Calculated properties

* rhombohedral Tl4As3 (No. 166): MS2 volume 25.3 Å³ per atom
* orthorhombic MgSO4 (No. 63), under biaxial strain of -1.5% in the (001) plane: PET-MAD-S 1.6 (machine-learned potential) energy difference ΔE with respect to the unstrained lattice 3.156 meV atom⁻¹, half-trace of the in-plane stress tensor (compression negative) -3.119 GPa